Calculated properties

| crystal | system | method | remark | charge state stable throughout the band gap of Si0.75Ge0.25 [e] |
|---|---|---|---|---|
| interstitial O near the interface of SiO2 on Si0.75Ge0.25(110) strained to Si | 0.6 Å into the Si0.75Ge0.25 from interface 1, bonded to 2 Si at charge 0 | DFT (r2SCAN) | one site in one model; shallow levels aren't counted | 0.00 |